Computed values

ωB97M(2)//PBE0-D3(BJ) predicts that the gas-phase reaction AlMe2(OMe) → AlHMe2 + HCHO (remark: not checked against measurements) has a reaction enthalpy at 298 K of 223.1 kJ/mol.
PBE0-D3(BJ) gives the gas-phase reaction SiMe3Et → SiHMe3 + C2H4 (remark: not checked against measurements) a reaction enthalpy at 298 K of 142.0 kJ/mol and a reaction entropy at 298 K and 1 bar of 145 J/(mol K).
PW6B95-D3(BJ)//ωB97X-D3(BJ) gives the gas-phase protolysis SiHCl3 + CH3CH(CH3)OH → SiHCl2OCH(CH3)2 + HCl a reaction enthalpy at 298 K of -27.5 kJ/mol.
CCSD(T)//ωB97X-D3(BJ) gives the gas-phase addition MoO2I2 + CH3OH → Mo(OHCH2O)(OH)I2 (remark: not checked against measurements) a reaction enthalpy at 298 K of 46.0 kJ/mol.